Mg3Ga2GeO8 in Cm, neutral O vacancy (site 1 of 8), 28-atom cell, from the pure elements / PBEsol / E_form 4.41 eV
Ti3ZnN (titanium zinc nitride) in P6_3/mmc, neutral N_Zn defect, 30 atoms per supercell, pure elements as reference / HSE06 (remark: doubtful: it includes the strain energy of another functional's geometry) / E_form 0.80 eV
CsRbCa2Bi2 intermetallic in P4mm, neutral Bi_i defect, 24 atoms per supercell, pure elements as reference / r²SCAN / E_form 1.14 eV
Pt2CuAl6 in Immm, neutral Pt-on-Cu antisite, 36-atom cell, from the pure elements / r²SCAN / E_form -2.31 eV
Mg3Pt2Au in P4/mmm, neutral Au vacancy, 54-atom cell, from the pure elements / r2SCAN+SOC (remark: doubtful: it includes the strain energy of another functional's geometry) / E_form 1.01 eV
Sn3HfS4Se4 in P3m1, neutral V_S defect (site 1 of 4), 36 atoms per supercell, pure elements as reference / r2SCAN+D3(BJ) / E_form 4.59 eV
RuPtGa2 intermetallic in P4/mmm, neutral V_Pt defect, 32 atoms per supercell, pure elements as reference / r²SCAN / E_form 1.11 eV
SnTe (tin telluride) in P-3m1, neutral V_Sn defect, 36-atom simulation cell, Te-rich chemical potentials / HSE06 (remark: doubtful: it includes the strain energy of another functional's geometry) / E_form -0.60 eV
PtSnS2Se2, neutral V_Sn defect in a sheet, 36 atoms per supercell, pure elements as reference / r²SCAN / E_form 3.55 eV
GaAl6BN8 in F-43m, neutral N vacancy (next to 3 Al and 1 Ga), 32-atom cell, from the pure elements / HSE06 (remark: doubtful: it includes the strain energy of another functional's geometry) / E_form 5.38 eV
La3YSb4 (lanthanum yttrium antimonide) in Cmmm, neutral V_Sb defect (next to 5 La and 1 Y), 32 atoms per supercell, pure elements as reference / SevenNet-0 (machine-learned potential) / E_form 2.45 eV
Fe6AlGe (iron aluminum germanide) in P-6m2, neutral V_Fe defect (site 1 of 2), 24 atoms per supercell, pure elements as reference / r2SCAN+rVV10 / E_form 1.41 eV
Ca2IrSn8 intermetallic in P4/mmm, neutral V_Sn defect (site 2 of 3), 33 atoms per supercell, pure elements as reference / r²SCAN / E_form 0.51 eV
As2Se3 in C2/m, neutral V_Se defect (site 2 of 3), 30-atom simulation cell, As-rich chemical potentials / PET-OMat-S+D3(BJ) (machine-learned potential) (remark: doubtful: the cell's symmetry or starting geometry may have kept it from a lower structure) / E_form 1.23 eV
Ni5GaSe8 (nickel gallium selenide) in I-4m2, neutral Ni_i defect, 28 atoms per supercell, pure elements as reference / vdW-DF-cx (remark: doubtful: it includes the strain energy of another functional's geometry) / E_form 0.42 eV
MgIr3 in I4/mmm, neutral H interstitial, 32-atom cell, Ir-rich / r²SCAN / E_form 0.41 eV
Sn2Si6C7Ge in Cm, neutral V_C defect (site 4 of 7), 32 atoms per supercell, pure elements as reference / PET-OMAD-S (machine-learned potential) / E_form 1.52 eV
Zr3Pd5 intermetallic in P4/mmm, neutral V_Zr defect (14-fold site), 32-atom simulation cell, Zr-rich chemical potentials / HSE06 (remark: doubtful: it includes the strain energy of another functional's geometry) / E_form 3.18 eV
SnGe11 in C222, neutral Ge vacancy (site 4 of 5), 24-atom cell, Sn-rich / r²SCAN / E_form 2.62 eV
Mg2STe in R3m, neutral S_i defect, 64 atoms per supercell, pure elements as reference / HSE06 (remark: doubtful: it includes the strain energy of another functional's geometry) / E_form 0.51 eV
Sc2AsSe in P4/mmm, neutral As_Se defect, 32 atoms per supercell, pure elements as reference / BEEF-vdW / E_form 0.38 eV
Rh2Pd7 intermetallic in P-31m, neutral V_Rh defect, 27-atom simulation cell, Pd-rich chemical potentials / HSE06 (remark: doubtful: it includes the strain energy of another functional's geometry) / E_form 1.46 eV
Pd3CuO6 (palladium copper oxide) in R3, neutral Cu_Pd defect (site 1 of 3), 40 atoms per supercell, pure elements as reference / PBEsol / E_form -0.43 eV
Pb3Cd5S6Te2 in Cm, neutral Cd vacancy (site 4 of 5), 32-atom cell, from the pure elements / PBEsol / E_form 1.42 eV
Ta5WAl2C4 (tantalum tungsten aluminum carbide) in P-3m1, neutral C_Al defect, 48 atoms per supercell, pure elements as reference / r2SCAN+SOC (remark: doubtful: it includes the strain energy of another functional's geometry) / E_form 3.90 eV
HgBa2PSb in P-1, neutral V_Hg defect, 30 atoms per supercell, pure elements as reference / r2SCAN+D4 / E_form 1.41 eV
Cs2SnZn2Te4 (cesium tin zinc telluride) in P-1, neutral V_Zn defect, 27 atoms per supercell, pure elements as reference / r2SCAN-L (remark: doubtful: it includes the strain energy of another functional's geometry) / E_form 1.00 eV
BaCaTa2O6 in P4/mmm, neutral F interstitial, 30-atom cell, from the pure elements / r²SCAN / E_form -2.20 eV
InGa3Al4N8 (indium gallium aluminum nitride) in P1, neutral Al_Ga defect (site 2 of 3), 32 atoms per supercell, pure elements as reference / r²SCAN / E_form -1.98 eV
ScIn2S4 (scandium indium sulfide) in Imma, neutral V_In defect (4-fold site), 28 atoms per supercell, pure elements as reference / r²SCAN / E_form -0.73 eV
Ba2IrO4 (barium iridium oxide) in I4/mmm, neutral V_Ir defect, 35 atoms per supercell, pure elements as reference / PBEsol / E_form 0.59 eV
MoVTe4 (molybdenum vanadium telluride) in P-3m1, neutral Mo_Te defect (site 3 of 4), 36 atoms per supercell, pure elements as reference / r²SCAN (remark: doubtful: it includes the strain energy of another functional's geometry) / E_form 2.99 eV